Compound, System, Functional, Remark, Activation energy barrier (E_a) [eV], "Energy barrier of the reverse surface reaction, from adsorbed products [eV]", "E_a,overall incl. desorption (largest energy increase from any state to a later one) [eV]"
otherwise clean silicon (001)-(2×1) surface, "reaction CH(CH3)2* → H* + C3H6(g) (β-hydride elimination; the group's β H atom goes to a surface Si atom that is two bonds from its site) at the two atoms of one dimer (Si-CH(CH3)2 and Si-H), 2.36 nm² supercell", HSE06-D3(BJ)//r2SCAN+rVV10, "not checked against measurements; a state with two lone dangling bonds may have a lower, spin-polarized form", 1.96, 0.80, 1.97